Computed values

Q: What does RPBE give for Co (P63/mmc) (uniaxial deformation normal to the (0001) planes, Poisson effect suppressed) (remark: past the first instability in PBEsol)?
A: The tensile stress (true) at 30% extension is 31.9 GPa.

Q: What does r2SCAN give for IrAl3 (P63/mmc) (Na3As-type structure, in tension along [2-1-10], other stresses relaxed)?
A: The tensile stress (true) at 1% extension is 1.25 GPa and the tensile stress (true) at 2.5% extension is 3.50 GPa.

Task: estimate the RPBE result for NbSi2 (P6222) (C40 phase, under uniaxial tensile stress along [10-10]).
Answer: tensile stress (true) at 15% extension 23.5 GPa, tensile stress (true) at 17.5% extension 23.2 GPa and tensile stress (true) at 20% extension 21.1 GPa

Task: estimate the PBEsol result for ZrN (Fm-3m) (under uniaxial tension along [221], all other stress components relaxed).
Answer: tensile stress (true) at 1% extension 3.35 GPa, tensile stress (true) at 2.5% extension 8.31 GPa, tensile stress (true) at 5% extension 16.2 GPa, tensile stress (true) at 7.5% extension 23.7 GPa, tensile stress (true) at 10% extension 30.8 GPa and tensile stress (true) at 12.5% extension 37.1 GPa